Simulation summary

| crystal | system | method | remark | result |
|---|---|---|---|---|
| amorphous HfO2 with 6.7×10¹⁴ OH/cm² | reaction [CH3O3S]* + Hf(NMe2)4 → NMe2* + [CH3O3S]Hf(NMe2)3* (Hf(NMe2)4 = tetrakis(dimethylamido)hafnium) at a full inhibitor layer of methanesulfonic acid (bound by MeSO3H + OH* → CH3SO3* + H2O; 4.2 per nm²), in-plane cell area 1.19 nm², pressure of the gas 10 Pa | transition-state theory on optB88-vdW//r²SCAN+rVV10 | not checked against measurements; from a constrained structure, not a true saddle; one patch of a glass that a learned potential made; the constraint may raise the top; with estimated vibrations | log10 of the rate constant of the reaction from the adsorbed state in s⁻¹ (250 °C) -5.6 |
| dried amorphous SiO2, with strained, exposed Si and 1.4 free OH per nm² | reaction [C6H5N]H* + MoCl5 → [C6H5N]MoCl4* + HCl at a full inhibitor layer of aniline (bound by aniline → C6H6N* + H*; 1.4 per nm²), less one molecule per cell,, 1.45 nm² cell, gas at 10 Pa | transition-state theory on optB88-vdW//r²SCAN+rVV10 | not checked against measurements; one patch of a glass that a learned potential made; the slab has a lower form; with estimated vibrations | log10 of the rate constant of the reaction from the adsorbed state in s⁻¹ (400 °C) -0.6 |